With r²SCAN+rVV10 with HSE06 band edges, we obtain for monoclinic LuNbO4(110) on a hexagonal AlN(10-10) substrate a VBM of LuNbO4 relative to AlN of -1.21 eV and a CBM of LuNbO4 relative to AlN of -1.65 eV.

Calculations on cubic GaAs(110) on a cubic NaBr(100) substrate with r²SCAN+rVV10 with HSE06 band edges yield a VBM of GaAs relative to NaBr of 2.23 eV and a CBM of GaAs relative to NaBr of -1.81 eV.

Calculations on tetragonal CuInS2(103) on a monoclinic AlGa3N4(010) [wurtzite (11-20)] substrate with r²SCAN+rVV10 with HSE06 band edges yield a VBM of CuInS2 relative to AlGa3N4 of 1.29 eV and a CBM of CuInS2 relative to AlGa3N4 of -1.25 eV.

With r²SCAN+rVV10 with HSE06 band edges, we obtain for I4/mmm Li2CN2(101) on P-6m2 InSe(0001) a VBM of Li2CN2 relative to InSe of 0.377 eV and a CBM of Li2CN2 relative to InSe of 4.19 eV.

Calculations on P63/mmc WS2(0001) on I-42m Cu2CdGeTe4(103) with r²SCAN+rVV10 with HSE06 band edges yield a VBM of WS2 relative to Cu2CdGeTe4 of -0.741 eV and a CBM of WS2 relative to Cu2CdGeTe4 of 0.238 eV.

Calculations on orthorhombic ZnO2H2(010) on a hexagonal AgCoO2(0001) substrate with r²SCAN+rVV10 with HSE06 band edges yield a VBM of ZnO2H2 relative to AgCoO2 of -1.95 eV and a CBM of ZnO2H2 relative to AgCoO2 of 0.180 eV.

Calculations on tetragonal MgGeAs2(110) on a tetragonal AlGaAs2(100) [zincblende (110)] substrate with r²SCAN+rVV10 with HSE06 band edges yield a VBM of MgGeAs2 relative to AlGaAs2 of -0.0498 eV and a CBM of MgGeAs2 relative to AlGaAs2 of -0.287 eV.

With r²SCAN+rVV10 with HSE06 band edges, we obtain for cubic Si(111) on a rhombohedral InF3(0001) substrate a VBM of Si relative to InF3 of 5.42 eV and a CBM of Si relative to InF3 of 0.100 eV.

With r²SCAN+rVV10 with HSE06 band edges, we obtain for R3m MoS2(0001) on R-3 ZnPdF6(01-12) a VBM of MoS2 relative to ZnPdF6 of 3.31 eV and a CBM of MoS2 relative to ZnPdF6 of 0.820 eV.

Calculations on orthorhombic LaAsTe(100) on an orthorhombic Cu2HgSiS4(110) substrate, coincidence cell 2 with r²SCAN+rVV10 with HSE06 band edges yield a VBM of LaAsTe relative to Cu2HgSiS4 of 1.50 eV and a CBM of LaAsTe relative to Cu2HgSiS4 of 0.310 eV.

Calculations on orthorhombic BaZnF4(110) on an orthorhombic GeSe(100) substrate with r²SCAN+rVV10 with HSE06 band edges yield a VBM of BaZnF4 relative to GeSe of -3.67 eV and a CBM of BaZnF4 relative to GeSe of 2.16 eV.

Calculations on P63/mmc MoSe2(0001) on I4/mmm Sr4P2O(001) with r²SCAN+rVV10 with HSE06 band edges yield a VBM of MoSe2 relative to Sr4P2O of -0.594 eV and a CBM of MoSe2 relative to Sr4P2O of -1.10 eV.

Calculations on monoclinic HfO2(11-1) on a cubic CdTe(100) substrate with r²SCAN+rVV10 with HSE06 band edges yield a VBM of HfO2 relative to CdTe of -3.21 eV and a CBM of HfO2 relative to CdTe of 1.17 eV.

With r²SCAN+rVV10 with HSE06 band edges, we obtain for I4/mcm AgAuF4(100) on Fm-3m KH(100) a VBM of AgAuF4 relative to KH of -0.678 eV and a CBM of AgAuF4 relative to KH of -2.88 eV.

With r²SCAN+rVV10 with HSE06 band edges, we obtain for orthorhombic Ag2O3(010) on a tetragonal CuGaSe2(103) substrate a VBM of Ag2O3 relative to CuGaSe2 of -0.979 eV and a CBM of Ag2O3 relative to CuGaSe2 of -0.642 eV.

Calculations on hexagonal PbI2(0001) on a tetragonal BaTiO3(210) substrate with r²SCAN+rVV10 with HSE06 band edges yield a VBM of PbI2 relative to BaTiO3 of -1.02 eV and a CBM of PbI2 relative to BaTiO3 of -2.10 eV.

Calculations on C2/c PrNbO4(010) on P63mc ZnO(11-20) with r²SCAN+rVV10 with HSE06 band edges (remark: 4f levels left out) yield a VBM of PrNbO4 relative to ZnO of -0.751 eV and a CBM of PrNbO4 relative to ZnO of 1.97 eV.

Calculations on Ibam SiSe2(110) on Pm-3m KZnF3(100) with r²SCAN+rVV10 with HSE06 band edges yield a VBM of SiSe2 relative to KZnF3 of 1.63 eV and a CBM of SiSe2 relative to KZnF3 of -2.09 eV.

Calculations on P42/ncm AuI(001) on Pm-3m BaSnO3(100) with r²SCAN+rVV10 with HSE06 band edges yield a VBM of AuI relative to BaSnO3 of 1.13 eV and a CBM of AuI relative to BaSnO3 of 0.646 eV.

With r²SCAN+rVV10 with HSE06 band edges, we obtain for orthorhombic Rh2O3(100) on a tetragonal Cu2ZnSnS4(100) substrate a VBM of Rh2O3 relative to Cu2ZnSnS4 of -0.391 eV and a CBM of Rh2O3 relative to Cu2ZnSnS4 of 0.842 eV.

Calculations on cubic SrN2O6(100) on a cubic ZnS(100) substrate with r²SCAN+rVV10 with HSE06 band edges yield a VBM of SrN2O6 relative to ZnS of -3.20 eV and a CBM of SrN2O6 relative to ZnS of -0.823 eV.

With r²SCAN+rVV10 with HSE06 band edges, we obtain for P-3m1 Pr2O2Se(01-11) on Immm Sr2PdO3(001), fit 2 (remark: 4f levels left out) a VBM of Pr2O2Se relative to Sr2PdO3 of 0.216 eV and a CBM of Pr2O2Se relative to Sr2PdO3 of 1.19 eV.

Calculations on C2/c Ta2O5(100) on F-43m ZnTe(110) with r²SCAN+rVV10 with HSE06 band edges yield a VBM of Ta2O5 relative to ZnTe of -3.32 eV and a CBM of Ta2O5 relative to ZnTe of -0.670 eV.

Calculations on rhombohedral SnSb2Te4(0001) on a rhombohedral CaPtF6(01-12) substrate with r²SCAN+rVV10 with HSE06 band edges yield a VBM of SnSb2Te4 relative to CaPtF6 of 4.10 eV and a CBM of SnSb2Te4 relative to CaPtF6 of -0.330 eV.

With r²SCAN+rVV10 with HSE06 band edges, we obtain for tetragonal BaAu2O4(110) on a cubic BaSnO3(110) substrate a VBM of BaAu2O4 relative to BaSnO3 of 1.76 eV and a CBM of BaAu2O4 relative to BaSnO3 of 2.18 eV.

With r²SCAN+rVV10 with HSE06 band edges, we obtain for F-43m VFeSb(110) on I-42d CuGaSe2(110) a VBM of VFeSb relative to CuGaSe2 of 0.695 eV and a CBM of VFeSb relative to CuGaSe2 of 0.776 eV.

Calculations on F-43m DyNiSb(110) on I-42d CuInS2(110) with r²SCAN+rVV10 with HSE06 band edges (remark: 4f levels left out) yield a VBM of DyNiSb relative to CuInS2 of 0.733 eV and a CBM of DyNiSb relative to CuInS2 of -0.0238 eV.

With r²SCAN+rVV10 with HSE06 band edges, we obtain for tetragonal Ca4Sb2O(001) on a cubic Si(100) substrate, coincidence cell 2 a VBM of Ca4Sb2O relative to Si of -0.492 eV and a CBM of Ca4Sb2O relative to Si of -0.244 eV.

Calculations on cubic La2Zr2O7(110) on a rhombohedral PrAlO3(11-20) substrate, coincidence cell 2 with r²SCAN+rVV10 with HSE06 band edges (remark: 4f levels left out) yield a VBM of La2Zr2O7 relative to PrAlO3 of 0.355 eV and a CBM of La2Zr2O7 relative to PrAlO3 of 0.458 eV.

With r²SCAN+rVV10 with HSE06 band edges, we obtain for P-4m2 AlInP2(112) [zincblende (110)] on Pm-3m RbCaF3(110) a VBM of AlInP2 relative to RbCaF3 of 4.90 eV and a CBM of AlInP2 relative to RbCaF3 of -1.63 eV.

Calculations on tetragonal CaO2(001) on a tetragonal WO3(001) substrate with r²SCAN+rVV10 with HSE06 band edges yield a VBM of CaO2 relative to WO3 of 0.856 eV and a CBM of CaO2 relative to WO3 of 4.30 eV.

With r²SCAN+rVV10 with HSE06 band edges, we obtain for tetragonal TlInSe2(100) on a hexagonal CdS(10-10) substrate a VBM of TlInSe2 relative to CdS of 0.817 eV and a CBM of TlInSe2 relative to CdS of -0.426 eV.